Relaxed structures from a DFT study of the reaction OH* + AcOH → OAc* + H2O (surface group's replacement) on hydroxylated anatase TiO2(001), with 4.7 terminal OH per nm²

They can include metastable forms and reference structures, such as a clean host or a free molecule. Learned potentials proposed many of the starting structures, and made any amorphous part.

A slab (C2H16O80Ti36), relaxed in r2SCAN+rVV10 with the first 63 atoms held:
134
Lattice="11.3252 0 0 0 11.3252 0 0 0 27.5" pbc="T T F"
H 8.209 0.358 6
H 1.219 0.565 6.51
H 5.074 3.08 6.616
O 7.602 0.597 6.709
H 11.316 2.146 6.725
O 0.296 0.587 6.818
O 3.492 0.589 6.821
H 3.692 1.567 6.768
H 7.426 2.144 6.76
O 11.254 3.138 6.788
O 4.137 3.077 6.883
O 7.269 3.125 6.881
O 0.017 5.879 7.621
O 3.733 5.895 7.627
O 7.56 5.909 7.598
O 11.28 9.149 7.622
O 3.805 9.166 7.598
O 7.571 9.197 7.658
Ti 11.31 4.165 8.206
Ti 3.755 10.856 8.22
Ti 7.536 10.867 8.233
Ti 3.772 4.221 8.28
Ti 7.527 4.213 8.252
Ti 11.322 10.812 8.269
Ti -0.001 7.499 8.414
Ti 3.772 7.538 8.405
Ti 7.549 7.511 8.417
O 5.666 11.151 8.643
O 1.909 3.917 8.657
O 9.411 4.004 8.693
O 9.453 11.131 8.65
O 5.644 4.198 8.778
O 5.663 7.532 8.775
O 9.434 7.519 8.785
O 1.884 7.566 8.78
O 1.871 10.9 8.752
O 3.765 3.738 10.233
O 7.541 3.722 10.218
O 11.323 3.737 10.187
O 7.551 11.246 10.197
O 11.315 11.25 10.237
O 3.781 11.277 10.204
O 3.774 7.502 10.328
O 7.546 7.479 10.333
O 11.324 7.494 10.337
Ti 1.874 3.714 10.639
Ti 9.431 3.734 10.633
Ti 5.655 11.305 10.639
Ti 9.438 11.298 10.65
Ti 5.659 3.75 10.664
Ti 1.887 7.501 10.727
Ti 5.658 7.518 10.728
Ti 9.437 7.509 10.728
Ti 1.89 11.271 10.658
O 1.876 1.839 11.058
O 5.665 1.846 11.059
O 9.434 1.844 11.06
O 1.883 5.615 11.093
O 5.657 5.631 11.125
O 9.435 5.617 11.103
O 1.894 9.389 11.119
O 5.66 9.404 11.093
O 9.427 9.398 11.096
O 5.648 11.287 12.607
O 9.431 11.295 12.636
O 1.866 3.72 12.672
O 5.658 3.725 12.696
O 9.444 3.726 12.679
O 1.893 7.504 12.689
O 5.661 7.522 12.69
O 9.429 7.512 12.683
O 1.886 11.293 12.652
Ti 1.888 9.41 13.037
Ti 5.66 9.412 13.029
Ti 9.43 9.416 13.028
Ti 5.648 1.833 13.08
Ti 1.874 1.851 13.112
Ti 9.423 1.865 13.094
Ti 1.889 5.596 13.111
Ti 5.671 5.597 13.122
Ti 9.435 5.603 13.115
O 3.773 9.421 13.432
O 7.545 9.412 13.427
O 11.321 9.401 13.421
O 3.759 1.843 13.534
O 7.545 1.822 13.503
O 0.005 5.621 13.539
O 3.773 5.619 13.542
O 11.309 1.805 13.553
O 7.552 5.608 13.562
O 5.663 1.438 14.976
O 1.882 9.438 14.984
O 5.658 9.449 14.985
O 9.438 9.412 14.976
O 1.878 1.673 15.084
O 9.399 1.696 15.077
O 1.892 5.872 15.077
O 5.654 5.881 15.07
O 9.455 5.9 15.055
Ti 11.321 9.414 15.336
Ti 3.772 9.436 15.351
Ti 7.546 9.403 15.351
Ti 3.778 1.411 15.507
Ti 7.537 1.386 15.476
Ti 11.307 1.423 15.523
Ti 3.787 6.106 15.502
Ti 7.558 6.075 15.548
Ti 11.32 6.092 15.506
O 0.027 7.777 16.125
O 3.754 7.784 16.121
O 7.544 7.786 16.148
O 7.584 11.051 16.139
O 11.311 11.069 16.118
O 3.738 11.059 16.166
O 4.058 2.491 16.898
O 7.18 2.508 16.892
H 11.069 3.423 16.947
H 4.02 3.496 16.894
O 11.296 4.98 16.935
O 11.229 2.438 17.017
H 7.527 4.058 17.025
O 3.826 5.023 16.965
O 7.593 5.049 16.966
H 6.239 2.499 17.144
H 0.687 4.874 17.609
H 3.145 5.022 17.675
H 0.785 2.314 18.339
O 1.915 4.358 18.654
O 1.453 2.212 19.089
C 2.172 3.291 19.225
H 4.024 2.401 19.678
C 3.347 3.128 20.129
H 3.858 4.076 20.271
H 3.021 2.72 21.086

A slab (C2H16O80Ti36), relaxed in r2SCAN+rVV10 with the first 63 atoms held:
134
Lattice="11.3252 0 0 0 11.3252 0 0 0 27.5" pbc="T T F"
H 8.209 0.358 6
H 1.219 0.565 6.51
H 5.074 3.08 6.616
O 7.602 0.597 6.709
H 11.316 2.146 6.725
O 0.296 0.587 6.818
O 3.492 0.589 6.821
H 3.692 1.567 6.768
H 7.426 2.144 6.76
O 11.254 3.138 6.788
O 4.137 3.077 6.883
O 7.269 3.125 6.881
O 0.017 5.879 7.621
O 3.733 5.895 7.627
O 7.56 5.909 7.598
O 11.28 9.149 7.622
O 3.805 9.166 7.598
O 7.571 9.197 7.658
Ti 11.31 4.165 8.206
Ti 3.755 10.856 8.22
Ti 7.536 10.867 8.233
Ti 3.772 4.221 8.28
Ti 7.527 4.213 8.252
Ti 11.322 10.812 8.269
Ti -0.001 7.499 8.414
Ti 3.772 7.538 8.405
Ti 7.549 7.511 8.417
O 5.666 11.151 8.643
O 1.909 3.917 8.657
O 9.411 4.004 8.693
O 9.453 11.131 8.65
O 5.644 4.198 8.778
O 5.663 7.532 8.775
O 9.434 7.519 8.785
O 1.884 7.566 8.78
O 1.871 10.9 8.752
O 3.765 3.738 10.233
O 7.541 3.722 10.218
O 11.323 3.737 10.187
O 7.551 11.246 10.197
O 11.315 11.25 10.237
O 3.781 11.277 10.204
O 3.774 7.502 10.328
O 7.546 7.479 10.333
O 11.324 7.494 10.337
Ti 1.874 3.714 10.639
Ti 9.431 3.734 10.633
Ti 5.655 11.305 10.639
Ti 9.438 11.298 10.65
Ti 5.659 3.75 10.664
Ti 1.887 7.501 10.727
Ti 5.658 7.518 10.728
Ti 9.437 7.509 10.728
Ti 1.89 11.271 10.658
O 1.876 1.839 11.058
O 5.665 1.846 11.059
O 9.434 1.844 11.06
O 1.883 5.615 11.093
O 5.657 5.631 11.125
O 9.435 5.617 11.103
O 1.894 9.389 11.119
O 5.66 9.404 11.093
O 9.427 9.398 11.096
O 5.654 11.284 12.601
O 9.436 11.299 12.641
O 1.873 3.719 12.671
O 5.649 3.725 12.695
O 9.444 3.73 12.682
O 1.891 7.497 12.696
O 5.656 7.516 12.697
O 9.419 7.522 12.661
O 1.883 11.291 12.652
Ti 1.884 9.406 13.041
Ti 5.657 9.409 13.032
Ti 9.428 9.423 13.029
Ti 1.881 1.844 13.115
Ti 5.654 1.827 13.076
Ti 9.439 1.873 13.102
Ti 1.886 5.585 13.114
Ti 5.656 5.59 13.127
Ti 9.425 5.62 13.096
O 3.771 9.423 13.433
O 7.543 9.417 13.432
O 11.318 9.397 13.425
O 3.77 1.842 13.526
O 7.555 1.829 13.507
O -0.001 5.619 13.529
O 11.317 1.819 13.561
O 3.764 5.621 13.568
O 7.538 5.597 13.551
O 5.673 1.386 14.956
O 9.437 6.094 14.972
O 1.88 9.429 14.984
O 5.655 9.441 14.986
O 9.434 9.388 14.98
O 1.899 1.645 15.073
O 9.41 1.716 15.094
O 1.861 5.788 15.112
O 5.661 5.814 15.107
Ti 11.317 9.409 15.344
Ti 3.769 9.415 15.354
Ti 7.544 9.402 15.357
Ti 3.793 1.385 15.497
Ti 7.543 1.387 15.467
Ti 11.324 1.431 15.542
Ti 3.775 6.059 15.541
Ti 7.563 6.087 15.516
Ti 11.311 6.096 15.479
O 0.036 7.772 16.133
O 3.748 7.752 16.111
O 7.597 11.05 16.139
O 11.303 11.066 16.118
O 7.507 7.778 16.157
O 3.742 11.036 16.169
O 7.141 2.542 16.846
O 10.891 4.943 16.84
O 4.122 2.478 16.866
H 4.034 3.481 16.883
O 7.878 5.001 16.891
O 0.032 2.422 17.036
H 11.287 3.421 17.043
H 7.616 4.036 16.951
O 3.783 4.995 16.999
H 6.191 2.54 17.074
H 9.941 4.947 17.07
H 3.071 4.861 17.692
H 0.905 2.098 18.429
O 2.004 4.087 18.591
O 1.581 1.975 19.151
C 2.301 3.076 19.22
H 4.174 2.232 19.694
C 3.484 2.96 20.123
H 3.977 3.922 20.228
H 3.173 2.581 21.096

A slab (C2H16O80Ti36), relaxed in r2SCAN+rVV10 with the first 63 atoms held:
134
Lattice="11.3252 0 0 0 11.3252 0 0 0 27.5" pbc="T T F"
H 8.209 0.358 6
H 1.219 0.565 6.51
H 5.074 3.08 6.616
O 7.602 0.597 6.709
H 11.316 2.146 6.725
O 0.296 0.587 6.818
O 3.492 0.589 6.821
H 3.692 1.567 6.768
H 7.426 2.144 6.76
O 11.254 3.138 6.788
O 4.137 3.077 6.883
O 7.269 3.125 6.881
O 0.017 5.879 7.621
O 3.733 5.895 7.627
O 7.56 5.909 7.598
O 11.28 9.149 7.622
O 3.805 9.166 7.598
O 7.571 9.197 7.658
Ti 11.31 4.165 8.206
Ti 3.755 10.856 8.22
Ti 7.536 10.867 8.233
Ti 3.772 4.221 8.28
Ti 7.527 4.213 8.252
Ti 11.322 10.812 8.269
Ti -0.001 7.499 8.414
Ti 3.772 7.538 8.405
Ti 7.549 7.511 8.417
O 5.666 11.151 8.643
O 1.909 3.917 8.657
O 9.411 4.004 8.693
O 9.453 11.131 8.65
O 5.644 4.198 8.778
O 5.663 7.532 8.775
O 9.434 7.519 8.785
O 1.884 7.566 8.78
O 1.871 10.9 8.752
O 3.765 3.738 10.233
O 7.541 3.722 10.218
O 11.323 3.737 10.187
O 7.551 11.246 10.197
O 11.315 11.25 10.237
O 3.781 11.277 10.204
O 3.774 7.502 10.328
O 7.546 7.479 10.333
O 11.324 7.494 10.337
Ti 1.874 3.714 10.639
Ti 9.431 3.734 10.633
Ti 5.655 11.305 10.639
Ti 9.438 11.298 10.65
Ti 5.659 3.75 10.664
Ti 1.887 7.501 10.727
Ti 5.658 7.518 10.728
Ti 9.437 7.509 10.728
Ti 1.89 11.271 10.658
O 1.876 1.839 11.058
O 5.665 1.846 11.059
O 9.434 1.844 11.06
O 1.883 5.615 11.093
O 5.657 5.631 11.125
O 9.435 5.617 11.103
O 1.894 9.389 11.119
O 5.66 9.404 11.093
O 9.427 9.398 11.096
O 1.892 11.288 12.649
O 5.65 11.303 12.636
O 9.432 11.282 12.615
O 1.878 3.719 12.672
O 5.652 3.734 12.693
O 9.442 3.722 12.683
O 1.889 7.497 12.696
O 5.664 7.534 12.664
O 9.433 7.503 12.693
Ti 1.891 9.405 13.041
Ti 5.659 9.428 13.03
Ti 9.434 9.406 13.03
Ti 1.882 1.842 13.11
Ti 9.432 1.838 13.079
Ti 5.645 1.867 13.105
Ti 1.888 5.586 13.115
Ti 5.663 5.628 13.101
Ti 9.434 5.584 13.122
O 3.775 9.411 13.434
O 7.548 9.409 13.429
O 11.323 9.403 13.427
O 7.536 1.819 13.508
O 11.316 1.82 13.521
O 3.77 5.615 13.536
O 3.77 1.83 13.559
O 0.004 5.618 13.565
O 7.552 5.597 13.551
O 9.421 1.482 14.988
O 5.655 6.116 14.977
O 1.884 9.433 14.986
O 5.662 9.405 14.983
O 9.439 9.433 14.98
O 1.855 1.627 15.061
O 5.679 1.706 15.09
O 1.912 5.799 15.11
O 9.429 5.805 15.098
Ti 0 9.393 15.344
Ti 3.776 9.433 15.357
Ti 7.549 9.403 15.351
Ti 7.537 1.397 15.472
Ti 11.299 1.371 15.492
Ti 11.319 6.042 15.53
Ti 3.785 6.118 15.49
Ti 7.53 6.092 15.513
Ti 3.755 1.447 15.55
O 0.015 7.739 16.11
O 3.731 7.79 16.142
O 0.008 11.032 16.148
O 3.785 11.069 16.144
O 7.522 11.059 16.125
O 7.592 7.783 16.156
O 11.064 2.433 16.941
O 7.86 2.534 16.896
H 11.061 3.443 16.87
O 0 4.934 16.949
O 4.216 4.994 16.875
O 7.204 5.011 16.89
O 3.712 2.487 16.969
H 3.83 3.48 16.997
H 7.44 4.039 16.958
H 5.172 4.997 17.087
H 8.776 2.499 17.218
H 0.714 4.802 17.66
H 0.706 2.325 18.326
O 1.768 4.413 18.716
O 1.344 2.232 19.082
C 2.012 3.35 19.278
H 3.942 2.682 19.744
C 3.129 3.203 20.255
H 3.473 4.179 20.582
H 2.824 2.586 21.099

A slab (C2H16O80Ti36), relaxed in r2SCAN+rVV10 with the first 63 atoms held:
134
Lattice="11.3252 0 0 0 11.3252 0 0 0 27.5" pbc="T T F"
H 8.209 0.358 6
H 1.219 0.565 6.51
H 5.074 3.08 6.616
O 7.602 0.597 6.709
H 11.316 2.146 6.725
O 0.296 0.587 6.818
O 3.492 0.589 6.821
H 3.692 1.567 6.768
H 7.426 2.144 6.76
O 11.254 3.138 6.788
O 4.137 3.077 6.883
O 7.269 3.125 6.881
O 0.017 5.879 7.621
O 3.733 5.895 7.627
O 7.56 5.909 7.598
O 11.28 9.149 7.622
O 3.805 9.166 7.598
O 7.571 9.197 7.658
Ti 11.31 4.165 8.206
Ti 3.755 10.856 8.22
Ti 7.536 10.867 8.233
Ti 3.772 4.221 8.28
Ti 7.527 4.213 8.252
Ti 11.322 10.812 8.269
Ti -0.001 7.499 8.414
Ti 3.772 7.538 8.405
Ti 7.549 7.511 8.417
O 9.453 11.131 8.65
O 5.666 11.151 8.643
O 1.91 3.917 8.657
O 9.411 4.004 8.693
O 5.644 4.198 8.778
O 5.663 7.532 8.775
O 9.434 7.519 8.785
O 1.884 7.566 8.78
O 1.871 10.9 8.752
O 3.765 3.738 10.233
O 7.541 3.722 10.218
O 11.323 3.737 10.187
O 7.551 11.246 10.197
O 11.315 11.25 10.237
O 3.781 11.277 10.204
O 3.774 7.502 10.328
O 7.546 7.479 10.333
O 11.324 7.494 10.337
Ti 1.874 3.714 10.639
Ti 9.431 3.734 10.633
Ti 5.655 11.305 10.639
Ti 9.438 11.298 10.65
Ti 5.659 3.75 10.664
Ti 1.887 7.501 10.727
Ti 5.658 7.518 10.728
Ti 9.437 7.51 10.728
Ti 1.89 11.271 10.658
O 1.876 1.839 11.058
O 5.665 1.846 11.06
O 9.434 1.844 11.06
O 1.883 5.615 11.093
O 5.657 5.632 11.125
O 9.435 5.617 11.103
O 1.894 9.389 11.119
O 5.66 9.404 11.093
O 9.427 9.398 11.096
O 1.891 11.289 12.648
O 5.654 11.296 12.622
O 9.439 11.29 12.629
O 1.876 3.724 12.674
O 5.671 3.729 12.691
O 9.422 3.727 12.682
O 1.88 7.509 12.674
O 5.654 7.521 12.696
O 9.432 7.506 12.691
Ti 1.886 9.411 13.038
Ti 5.656 9.416 13.029
Ti 9.436 9.41 13.027
Ti 5.658 1.842 13.099
Ti 1.891 1.851 13.1
Ti 9.436 1.851 13.097
Ti 1.876 5.606 13.098
Ti 5.651 5.595 13.116
Ti 9.429 5.59 13.126
O 3.771 9.425 13.433
O 7.546 9.427 13.42
O 11.323 9.404 13.428
O 3.778 1.848 13.539
O 7.557 1.826 13.522
O 11.324 1.824 13.52
O 3.77 5.625 13.526
O 7.534 5.646 13.572
O 11.309 5.609 13.553
O 1.878 1.602 15.045
O 5.68 1.555 15.032
O 1.888 5.99 15.004
O 1.881 9.387 14.993
O 5.665 9.434 14.979
O 9.432 9.392 14.973
O 9.443 1.589 15.057
O 5.626 5.781 15.106
O 9.428 5.796 15.103
Ti 7.547 9.403 15.335
Ti 11.319 9.378 15.347
Ti 3.772 9.422 15.354
Ti 0.013 1.372 15.49
Ti 3.782 1.412 15.529
Ti 7.547 1.384 15.494
Ti 0.001 6.064 15.524
Ti 3.764 6.093 15.493
Ti 7.535 6.059 15.536
O 7.539 7.747 16.11
O 3.804 7.765 16.123
O 7.585 11.035 16.138
O 11.305 11.029 16.127
O 11.29 7.753 16.152
O 3.762 11.037 16.159
O 0.042 2.468 16.944
O 3.826 2.468 16.921
O 7.524 2.516 16.905
H 0.229 4.007 16.913
O 0.252 5.01 16.941
O 3.438 5.006 16.948
H 3.759 3.46 17.005
H 7.292 4.076 16.957
O 7.46 5.059 17.043
H 2.506 5.03 17.225
H 8.236 2.613 17.587
H 10.684 2.452 17.653
H 8.348 5.151 18.348
O 9.448 3.086 18.649
O 9.006 5.231 19.113
C 9.699 4.138 19.253
H 0.427 3.97 19.686
C 10.834 4.227 20.216
H 10.92 5.221 20.644
H 10.694 3.483 21

A slab (C2H14O79Ti36), relaxed in r2SCAN+rVV10 with the first 63 atoms held:
131
Lattice="11.3252 0 0 0 11.3252 0 0 0 27.5" pbc="T T F"
H 8.209 0.358 6
H 1.219 0.565 6.51
H 5.074 3.08 6.616
O 7.602 0.597 6.709
H 11.316 2.146 6.725
O 0.296 0.587 6.818
O 3.492 0.589 6.821
H 3.692 1.567 6.768
H 7.426 2.144 6.76
O 11.254 3.138 6.788
O 4.137 3.077 6.883
O 7.269 3.125 6.881
O 0.017 5.879 7.621
O 3.733 5.895 7.627
O 7.56 5.909 7.598
O 11.28 9.149 7.622
O 3.805 9.166 7.598
O 7.571 9.197 7.658
Ti 11.31 4.165 8.206
Ti 3.755 10.856 8.22
Ti 7.536 10.867 8.233
Ti 3.772 4.221 8.28
Ti 7.527 4.213 8.252
Ti 11.322 10.812 8.269
Ti -0.001 7.499 8.414
Ti 3.772 7.538 8.405
Ti 7.549 7.511 8.417
O 5.666 11.151 8.643
O 1.909 3.917 8.657
O 9.411 4.004 8.693
O 9.453 11.131 8.65
O 5.644 4.198 8.778
O 5.663 7.532 8.775
O 9.434 7.519 8.785
O 1.884 7.566 8.78
O 1.871 10.9 8.752
O 3.765 3.738 10.233
O 7.541 3.722 10.218
O 11.323 3.737 10.187
O 7.551 11.246 10.197
O 11.315 11.25 10.237
O 3.781 11.277 10.204
O 3.774 7.502 10.328
O 7.546 7.479 10.333
O 11.324 7.494 10.337
Ti 1.874 3.714 10.639
Ti 9.431 3.734 10.633
Ti 5.655 11.305 10.639
Ti 9.438 11.298 10.65
Ti 5.659 3.75 10.664
Ti 1.887 7.501 10.727
Ti 5.658 7.518 10.728
Ti 9.437 7.509 10.728
Ti 1.89 11.271 10.658
O 1.876 1.839 11.058
O 5.665 1.846 11.059
O 9.434 1.844 11.06
O 1.883 5.615 11.093
O 5.657 5.631 11.125
O 9.435 5.617 11.103
O 1.894 9.389 11.119
O 5.66 9.404 11.093
O 9.427 9.398 11.096
O 5.641 11.293 12.617
O 9.432 11.291 12.628
O 1.878 3.727 12.673
O 5.667 3.728 12.693
O 9.422 3.727 12.682
O 1.9 7.509 12.664
O 5.661 7.515 12.701
O 9.424 7.505 12.691
O 1.89 11.291 12.656
Ti 1.891 9.414 13.036
Ti 5.654 9.415 13.03
Ti 9.427 9.413 13.025
Ti 5.646 1.834 13.105
Ti 1.883 1.861 13.103
Ti 9.422 1.851 13.098
Ti 1.886 5.613 13.091
Ti 5.665 5.588 13.12
Ti 9.444 5.591 13.12
O 3.773 9.417 13.434
O 7.542 9.435 13.419
O 11.323 9.385 13.412
O 3.752 1.844 13.544
O 7.541 1.825 13.525
O 11.316 1.806 13.518
O 3.789 5.614 13.549
O 11.323 5.603 13.521
O 7.546 5.638 13.578
O 5.648 1.51 15.011
O 9.44 1.616 15.045
O 1.894 6.075 14.979
O 1.882 9.373 14.987
O 5.663 9.445 14.982
O 9.432 9.429 14.965
O 1.848 1.699 15.087
O 5.656 5.754 15.15
O 9.456 5.819 15.105
Ti 7.547 9.418 15.339
Ti 11.321 9.396 15.325
Ti 3.773 9.416 15.358
Ti 3.767 1.416 15.538
Ti 7.526 1.39 15.504
Ti 11.316 1.414 15.493
Ti 0.024 6.112 15.499
Ti 3.77 6.088 15.503
Ti 7.551 6.052 15.538
O 7.56 7.742 16.092
O 3.828 7.763 16.135
O 0.003 11.069 16.08
O 11.262 7.8 16.153
O 3.721 11.037 16.154
O 7.584 11.024 16.166
O 7.479 2.448 16.898
O 3.857 2.452 16.943
O 3.354 4.976 16.901
O 0.346 5.063 16.887
H 3.754 3.441 17.021
H 7.414 3.44 16.991
O 7.63 4.999 17.044
O 11.115 2.354 17.087
H 2.4 4.947 17.114
H 11.014 4.609 17.497
H 8.408 4.967 17.622
H 9.361 0.682 18.107
C 10.268 2.607 18.059
O 9.992 3.769 18.353
C 9.742 1.428 18.805
H 10.573 0.971 19.349
H 8.963 1.732 19.496

A slab (C2H14O79Ti36), relaxed in r2SCAN+rVV10 with the first 63 atoms held:
131
Lattice="11.3252 0 0 0 11.3252 0 0 0 27.5" pbc="T T F"
H 8.209 0.358 6
H 1.219 0.565 6.51
H 5.074 3.08 6.616
O 7.602 0.597 6.709
H 11.316 2.146 6.725
O 0.296 0.587 6.818
O 3.492 0.589 6.821
H 3.692 1.567 6.768
H 7.426 2.144 6.76
O 11.254 3.138 6.788
O 4.137 3.077 6.883
O 7.269 3.125 6.881
O 0.017 5.879 7.621
O 3.733 5.895 7.627
O 7.56 5.909 7.598
O 11.28 9.149 7.622
O 3.805 9.166 7.598
O 7.571 9.197 7.658
Ti 11.31 4.165 8.206
Ti 3.755 10.856 8.22
Ti 7.536 10.867 8.233
Ti 3.772 4.221 8.28
Ti 7.527 4.213 8.252
Ti 11.322 10.812 8.269
Ti -0.001 7.499 8.414
Ti 3.772 7.538 8.405
Ti 7.549 7.511 8.417
O 5.666 11.151 8.643
O 1.909 3.917 8.657
O 9.411 4.004 8.693
O 9.453 11.131 8.65
O 5.644 4.198 8.778
O 5.663 7.532 8.775
O 9.434 7.519 8.785
O 1.884 7.566 8.78
O 1.871 10.9 8.752
O 3.765 3.738 10.233
O 7.541 3.722 10.218
O 11.323 3.737 10.187
O 7.551 11.246 10.197
O 11.315 11.25 10.237
O 3.781 11.277 10.204
O 3.774 7.502 10.328
O 7.546 7.479 10.333
O 11.324 7.494 10.337
Ti 1.874 3.714 10.639
Ti 9.431 3.734 10.633
Ti 5.655 11.305 10.639
Ti 9.438 11.298 10.65
Ti 5.659 3.75 10.664
Ti 1.887 7.501 10.727
Ti 5.658 7.518 10.728
Ti 9.437 7.509 10.728
Ti 1.89 11.271 10.658
O 1.876 1.839 11.058
O 5.665 1.846 11.059
O 9.434 1.844 11.06
O 1.883 5.615 11.093
O 5.657 5.631 11.125
O 9.435 5.617 11.103
O 1.894 9.389 11.119
O 5.66 9.404 11.093
O 9.427 9.398 11.096
O 1.888 11.285 12.646
O 5.669 11.293 12.616
O 9.43 11.296 12.639
O 1.888 3.723 12.672
O 5.653 3.728 12.693
O 9.431 3.731 12.682
O 1.893 7.495 12.693
O 5.653 7.515 12.701
O 9.418 7.519 12.662
Ti 1.888 9.406 13.036
Ti 5.661 9.415 13.03
Ti 9.425 9.42 13.025
Ti 1.895 1.845 13.099
Ti 5.672 1.834 13.104
Ti 9.435 1.867 13.103
Ti 1.871 5.59 13.119
Ti 5.649 5.588 13.121
Ti 9.429 5.613 13.093
O 3.775 9.428 13.425
O 7.544 9.423 13.428
O 11.318 9.385 13.412
O 3.775 1.828 13.523
O 7.565 1.837 13.544
O 11.324 1.803 13.518
O 7.526 5.62 13.549
O 11.317 5.604 13.521
O 3.769 5.63 13.579
O 5.668 1.512 15.011
O 1.876 1.631 15.047
O 9.421 6.079 14.98
O 1.884 9.417 14.977
O 5.655 9.447 14.982
O 9.434 9.386 14.976
O 9.468 1.704 15.088
O 1.859 5.821 15.103
O 5.66 5.753 15.15
Ti 3.772 9.414 15.343
Ti 11.319 9.397 15.325
Ti 7.546 9.421 15.353
Ti 3.79 1.391 15.505
Ti 7.549 1.418 15.539
Ti 11.324 1.418 15.493
Ti 3.765 6.049 15.54
Ti 7.546 6.092 15.502
Ti 11.29 6.114 15.498
O 3.763 7.738 16.095
O 7.492 7.769 16.131
O 11.316 11.072 16.075
O 0.042 7.802 16.155
O 3.73 11.025 16.162
O 7.595 11.039 16.155
O 3.845 2.441 16.906
O 7.457 2.457 16.943
O 7.961 4.98 16.901
O 10.971 5.062 16.884
H 3.914 3.433 16.994
H 7.56 3.445 17.02
O 3.68 4.994 17.042
O 0.199 2.352 17.095
H 8.915 4.951 17.115
H 0.306 4.607 17.492
H 2.895 4.944 17.61
H 1.94 0.672 18.109
C 1.054 2.607 18.056
O 1.332 3.772 18.344
C 1.587 1.433 18.805
H 0.766 0.997 19.379
H 2.388 1.74 19.47

A slab (C2H14O79Ti36), relaxed in r2SCAN+rVV10 with the first 63 atoms held:
131
Lattice="11.3252 0 0 0 11.3252 0 0 0 27.5" pbc="T T F"
H 8.209 0.358 6
H 1.219 0.565 6.51
H 5.074 3.08 6.616
O 7.602 0.597 6.709
H 11.316 2.146 6.725
O 0.296 0.587 6.818
O 3.492 0.589 6.821
H 3.692 1.567 6.768
H 7.426 2.144 6.76
O 11.254 3.138 6.788
O 4.137 3.077 6.883
O 7.269 3.125 6.881
O 0.017 5.879 7.621
O 3.733 5.895 7.627
O 7.56 5.909 7.598
O 11.28 9.149 7.622
O 3.805 9.166 7.598
O 7.571 9.197 7.658
Ti 11.31 4.165 8.206
Ti 3.755 10.856 8.22
Ti 7.536 10.867 8.233
Ti 3.772 4.221 8.28
Ti 7.527 4.213 8.252
Ti 11.322 10.812 8.269
Ti -0.001 7.499 8.414
Ti 3.772 7.538 8.405
Ti 7.549 7.511 8.417
O 5.666 11.151 8.643
O 1.909 3.917 8.657
O 9.411 4.004 8.693
O 9.453 11.131 8.65
O 5.644 4.198 8.778
O 5.663 7.532 8.775
O 9.434 7.519 8.785
O 1.884 7.566 8.78
O 1.871 10.9 8.752
O 3.765 3.738 10.233
O 7.541 3.722 10.218
O 11.323 3.737 10.187
O 7.551 11.246 10.197
O 11.315 11.25 10.237
O 3.781 11.277 10.204
O 3.774 7.502 10.328
O 7.546 7.479 10.333
O 11.324 7.494 10.337
Ti 1.874 3.714 10.639
Ti 9.431 3.734 10.633
Ti 5.655 11.305 10.639
Ti 9.438 11.298 10.65
Ti 5.659 3.75 10.664
Ti 1.887 7.501 10.727
Ti 5.658 7.518 10.728
Ti 9.437 7.509 10.728
Ti 1.89 11.271 10.658
O 1.876 1.839 11.058
O 5.665 1.846 11.059
O 9.434 1.844 11.06
O 1.883 5.615 11.093
O 5.657 5.631 11.125
O 9.435 5.617 11.103
O 1.894 9.389 11.119
O 5.66 9.404 11.093
O 9.427 9.398 11.096
O 5.633 11.293 12.611
O 9.441 11.291 12.622
O 1.879 3.732 12.675
O 5.664 3.733 12.69
O 9.424 3.731 12.682
O 1.891 7.507 12.674
O 5.661 7.519 12.699
O 9.429 7.507 12.692
O 1.883 11.291 12.654
Ti 1.884 9.414 13.038
Ti 5.649 9.416 13.027
Ti 9.431 9.411 13.025
Ti 5.647 1.833 13.101
Ti 9.415 1.846 13.095
Ti 1.878 1.858 13.104
Ti 1.891 5.61 13.101
Ti 5.668 5.587 13.113
Ti 9.44 5.587 13.122
O 3.766 9.434 13.431
O 11.321 9.412 13.425
O 7.542 9.47 13.409
O 7.539 1.85 13.504
O 11.313 1.84 13.524
O 3.754 1.862 13.542
O 3.799 5.638 13.549
O 11.321 5.626 13.545
O 7.542 5.669 13.569
O 5.65 1.452 14.996
O 9.429 1.516 15.025
O 1.905 5.97 15.012
O 1.878 9.333 14.992
O 5.657 9.41 14.973
O 9.431 9.378 14.969
O 1.853 1.625 15.066
O 9.435 5.744 15.109
O 5.669 5.684 15.17
Ti 7.543 9.408 15.323
Ti 11.318 9.373 15.341
Ti 3.769 9.396 15.353
Ti 3.767 1.387 15.521
Ti 7.525 1.358 15.493
Ti 11.311 1.376 15.483
Ti 7.548 6.02 15.544
Ti 0.021 6.056 15.519
Ti 3.787 6.056 15.515
O 7.537 7.708 16.042
O 3.831 7.73 16.122
O 11.318 11.025 16.113
O 11.268 7.742 16.154
O 3.724 11.005 16.154
O 7.57 10.985 16.169
O 7.505 2.468 16.819
O 3.851 2.441 16.908
O 11.197 2.5 16.936
H 3.782 3.43 17.014
H 0.171 4.032 16.977
O 0.255 5.03 16.951
O 3.437 4.979 16.969
O 7.745 5.205 17.213
H 2.51 5.002 17.261
H 10.426 2.508 17.522
H 8.064 2.957 17.498
C 8.639 4.969 18.143
H 9.619 6.851 18.139
O 8.971 3.816 18.415
C 9.176 6.162 18.86
H 8.347 6.687 19.339
H 9.916 5.863 19.595
